Calculated properties

compound, space group, case, theory, remark, result
am-Ga2O3, -, "Ga atom (bonded to 4 O; 3.95 Å from the defect) at interstitial H (charge -1; as H on metal; nearest metals Ga at 1.6 Å, Ga at 2.3 Å, Ga at 3.0 Å, Ga at 3.1 Å and Ga at 3.2 Å)", r2SCAN meta-GGA, "not checked against measurements; a learned potential made the glass; usually not the lowest form at this charge; without the cell's charged background, about 0.2 eV higher per unit of positive charge; with the core hole its sign may differ", initial-state Ga 1s binding-energy shift (relative to its element's mean in the defect-free film) -0.14 eV; initial-state Ga 1s binding-energy shift (relative to the same atom without the defect) 0.04 eV
α-quartz silicon dioxide, No. 154, "(Mg_Si + F_O) complex, overall spin moment 1 μB when the defect charge is +2, 0 μB when it is +1", r2SCAN meta-GGA, it has rearranged away from the named sites; the spin is unsure; one charge would lose its carrier to a band; such energies were too low in their lab check, vertical emission energy if radiative (electron capture at charge +2) 5.40 eV; vertical photoionization energy (hole release from charge +2) 1.21 eV
substitutional Pd at the Al site 2.2 Å below the Al/Rh-terminated RhAl(110) surface, -, -, rev-vdW-DF2, -, height of Pd above the clean surface's top atoms -2.18 Å; displacement of Pd from the lattice site 0.00 Å; distance from Pd to the nearest Rh 2.60 Å; distance from Pd to the nearest Al 2.94 Å; Bader charge of Pd -0.31 e; largest displacement of a host atom 0.12 Å
monoclinic HfO2, P21/c, "N on O's site next to N on O's site, on the O site with 3 Hf neighbours at a mean 2.08 Å and the O site with 3 Hf neighbours at a mean 2.08 Å, net spin 2 μB at charge +2 and 1 μB at charge +1", HSE06 hybrid DFT, the spin is unsure; the host also self-traps holes; such values missed their lab check, emission width at 0 K (hole capture at charge +1) 0.56 eV
a-InGaO (In:Ga = 1:1), -, "Ga atom (with a share of the trapped electrons; neighbours O at 1.89, 1.89, 2.02 and 2.16 Å; nearest metal In at 2.72 Å; 1.71 Å from the defect) at an O vacancy holding one H (charge -1; as H on metal; the missing O was bonded to 1 In and 3 Ga; nearest metals In at 1.5 Å, Ga at 1.7 Å, Ga at 2.1 Å, Ga at 2.7 Å and Ga at 3.0 Å)", r2SCAN meta-GGA, "such values missed their lab check; a learned potential made the glass; metals trap two of the electrons, and in HSE06 such forms are almost never as stable as charge +1; includes a lasting rearrangement of the glass", quadrupole coupling C_Q of ⁷¹Ga -17.7 MHz; field-gradient asymmetry η 0.69
the aqueous cleavage of the Si-O bond of Si(OSiH3)F2-OSiH3 (a cluster model of SiO2) by F⁻, -, "no further explicit waters, etchant at 1 mol/L, associative path", PBE0-D3(BJ)/SMD//B3LYP-D4, "this method missed its lab check; rough, as its top isn't a saddle; with so few waters the barrier may be far off", "Gibbs energy barrier at 25 °C (largest rise from the reactants or any minimum reached first) 116.7 kJ/mol; log10 of the Eyring rate per bond in s⁻¹ (25 °C, 1 mol/L of etchant) -7.7"
"thermal ALD of Ni2Al3 on Al-terminated Ni2Al3(10-11) from Ni(EtCp)2, then Al(CH3)2Cl, then H2", -, "doses: 10 Pa for 2 s then 100 Pa for 10 s then 100 Pa for 10 s, with 5 s purges", a mean-field microkinetic model on r²SCAN+rVV10//rev-vdW-DF2 (worse than guessing on published processes), "this model missed its lab check; the model has no sink for the precursor's carbon, so any that stays limits growth; no growth of Ni2Al3, with solid C favoured; that may be false, as this functional puts deposition too far uphill; not yet steady", net Al growth per cycle (200 °C) 0.00 atoms/nm²; net Ni growth per cycle (200 °C) 0.00 atoms/nm²
"hydroxylated wurtzite ZnO(0001), with 5.6 bridging OH per nm²", -, "surface O atom (bonded to Zn, and to Hf of the adsorbate; 0.6 Å above the adsorbate-free surface's top heavy atom) beside the adsorbed product of the step O-H* + Hf(NMe2)4 → O-Hf(NMe2)3* + HNMe2, coverage 0.92 per nm²", HSE06 ΔSCF on r²SCAN+rVV10 geometries, "its lab check passed, but had no case like this; the slab has an unscreened polarization field; the slab's own field lowers the top's lines by roughly 0.2 eV against the substrate's; the product may have lower forms", "core-level O 1s binding energy (from the vacuum level of the adsorbate-free surface, calibrated to one measured line) 532.22 eV; core-level O 1s binding-energy shift (relative to the substrate's own line) -0.90 eV"
W, Im-3m, "randomly placed I atoms on W sites, 3.0 per 100 lattice sites", GGA-PBEsol, -, "root-mean-square displacement of the atoms from their lattice sites 0.04 Å; largest principal strain against the perfect crystal at equal volume (in any cell, uncertain by up to 2 points) 0.1 %"
clean monoclinic ZrO2(-111) slab, -, "F atom (bonded to C, and to Zr of the surface; one of 2 alike) of intact adsorbed octafluorocyclobutane, adsorbate coverage of 0.75 per nm²", HSE06 ΔSCF on r²SCAN+rVV10 geometries, "its lab check passed, but had no case like this", "core-level F 1s binding energy (from the vacuum level of the adsorbate-free surface, calibrated to one measured line) 694.19 eV"
a C vacancy near the interface of SiO2 on 4H-SiC(1-100), -, "1.2 Å into the 4H-SiC from interface 2, at a site bonded to 4 Si", TASK, one site in one model; a metastable level in HSE06; the same calculation in HSE06 missed its lab check, transition level above valence band of 4H-SiC (+1/0) 1.06 eV; transition level above valence band of 4H-SiC (0/-1) 2.68 eV
hydroxylated α-Al2O3(0001) slab carrying 15.3 bridging OH groups per square nanometre, -, "reaction O-ZrCl3* + H2O → O-ZrCl2(OH)* + HCl (co-reactant's ligand exchange; following O-H* + ZrCl4 → O-ZrCl3* + HCl; the grafted Zr is bonded to one O and two OH of the surface), A_cell = 1.37 nm²", r²SCAN+rVV10, -, zero-point correction to the activation barrier (from the adsorbed state) -0.14 eV; zero-point correction to the transition-state energy (relative to the separated reactants) -0.05 eV; zero-point correction to the adsorption energy before reaction 0.09 eV; zero-point correction to the reaction energy (from the separated reactants to the separated products) -0.08 eV
elementary step Rh(PF3)2* + * → Rh(PF3)* + PF3* on Rh(100), -, -, rev-vdW-DF2, this method puts whole depositions too far uphill; a ligand is bound by another atom than usual, reaction energy (each species adsorbed separately) -0.11 eV
"near-interface Si dangling bond backed by three O at the nitrided SiO2/Si0.75Ge0.25(110) interface, Si0.75Ge0.25(110) strained to Si", -, "6.1 Å into the amorphous SiO2 from interface 1, total charge 0, reaction: Si• + H2O → Si-OH + H", LC-ωPBE, "one path at one site in one model; the bonds that change differ from those named; only one step of a longer route, starting from an intermediate; the products have a lower arrangement; not checked against measurements", energy of the final state relative to the neutral dangling bond alone and H2O in the gas -0.54 eV
Au(100) + 8.9 S/nm² (adsorbed on the bare surface), -, "removal of one surface atom as Au(g), 1.34 nm² slab cell", RPBE//r²SCAN+rVV10, "not checked against measurements; a rebuilt layer, which a real surface needn't reach; an upper bound", "removal energy (at the easiest site found, with any ligands taken from the surface) 2.21 eV"
rutile SnO2, P42/mnm, "In on Sn's site next to In on Sn's site, charge +1, spin 3/2, about C1 symmetry, nucleus: Sn with 6 O at 2.00 to 2.13 Å, 2.13 Å from the atom with the most spin", HSE06 hybrid DFT, "a lower, rearranged state exists; a state with opposed spins is lower; the ground state is unsure; the isotropic part lacks core polarization", isotropic ¹¹⁹Sn hyperfine coupling a 48.3 MHz; axial ¹¹⁹Sn hyperfine coupling b (A∥ = a + 2b) 1.97 MHz
"initially bare NbN(100), after replacing 1.3 N per nm² by 3 Cl each", -, "removal of one surface atom as NbCl(g), 0.78 nm² cell", rev-vdW-DF2//r²SCAN+rVV10, not checked against measurements; an upper bound, "removal energy (at the easiest site found, with any ligands taken from the surface) 8.38 eV"
the reaction SiF4* → SiF3* + F* on Si-terminated Mo3Si(110) precovered with 14.8 F per nm², -, 1.35 nm² cell, harmonic transition-state theory on RPBE//rev-vdW-DF2, "the surface itself rearranges; the layer rearranges into a lower form than its reference; the layer has a lower arrangement that the search missed; the barrier may be too high, as the path starts above the reactants' lowest state; counts from the reactant's rearranged layer; the top may be too high, as its layer is in a higher form than the reactant's; may include a further rebuilding of the surface", log10 of the forward rate constant in s⁻¹ (200 °C) -27.0; log10 of the forward rate constant in s⁻¹ (300 °C) -20.4; log10 of the forward rate constant in s⁻¹ (400 °C) -15.7
amorphous Al2O3 between Mo(110) electrodes with 6.2 more O per nm², -, O atom (bonded to 2 Al at 1.70 to 1.72 Å with an angle of 142°; 3.1 Å from the defect's centre; 2.7 Å into the amorphous Al2O3 from the electrode's outer plane) at Si on Mo's site (0.3 Å into the electrode from the electrode's outer plane) in a stack, LAK ΔSCF on r²SCAN geometries, "atoms' shifts narrowly missed their lab check; one small model of the interface; the stack has a lower, rebuilt form; the oxide's binding energies are probably too high", "core-level O 1s binding energy (from the Fermi level, calibrated to one measured line) 530.28 eV"
tetragonal Ta4N5, No. 87, "Mn_N, energetically preferred site among the inequivalent ones", r2SCAN meta-GGA, -, Bader charge of Mn 0.68 e; magnetic moment of Mn 3.36 μB; relaxation volume 2.5 Å³; shortest Mn-N distance 2.21 Å; shortest Mn-Ta distance 2.72 Å
pristine Ir(111), -, "surface Ir atom (bonded to 9 Ir, and to N of the adsorbate; 0.1 Å above the adsorbate-free surface's top heavy atom) beside reacted SiH2(NHtBu)2 (split into C8H20N2Si (on Ir) and 2 × H (on Ir)), adsorbate coverage of 0.63 per nm²", PBEsol ΔSCF on r²SCAN+rVV10 geometries, "its lab check passed, but had no case like this; other products may be lower", "core-level Ir 4f7/2 binding energy (from the Fermi level, calibrated to one measured line) 60.63 eV; core-level Ir 4f7/2 binding-energy shift (relative to the substrate's own line) -0.18 eV"
GeO2 in non-crystalline form, -, "reaction Ge-O + HBr → Ge-Br + H-O of one molecule with one Ge-O bond, average of 3 typical bonds", r²SCAN+rVV10, "barely checked against measurements; a learned potential made the glass; probably about 0.2 eV too low, to judge by coupled cluster on molecules; at some sites the attacked bond doesn't fully break; at some sites a higher saddle may lie on the way", transition-state energy (relative to the free gas and the empty glass) 0.55 eV; activation barrier (from the molecule's lowest state beside the bond) 0.88 eV
"Si0.5Ge0.5(100)-(2×1), with one Cl on each dimer atom", -, "etch step Cl(g) → Cl (on the site's own Ge), with none of the surface's bonds parted, though Ge-Ge is stretched to 3.0 Å (the first reaction of Cl• near the Ge-Si dimer bond of (*Ge)2(*SiCl)GeCl), initial Ge coordination: Cl at 2.16, Ge at 2.44, Ge at 2.45, Si at 2.47 Å, lateral cell area 1.22 nm²", rev-vdW-DF2//r²SCAN+rVV10, r2SCAN+rVV10 missed its lab check on barriers; another bond may react more easily; its electronic state is in doubt; one random arrangement of the alloy; semilocal DFT tends to lower or remove radicals' barriers; the etchant has already bound at the start; the saddle may be that of another motion; without the halogen atom's spin-orbit coupling, transition-state energy (relative to the separated reactants) -1.52 eV
Si-H cleavage reaction between the NH2O⁻ anion and SiGe in aqueous media (cluster model: Si(GeH3)3-H), -, "3 added explicit waters, c(etchant) = 1 mol/L, along the associative path", r²SCAN-D4/SMD//B3LYP-D4, this method missed its lab check, "Gibbs energy barrier at 25 °C (largest rise from the reactants or any minimum reached first) 67.4 kJ/mol; log10 of the Eyring rate per bond in s⁻¹ (25 °C, 1 mol/L of etchant) 1.0"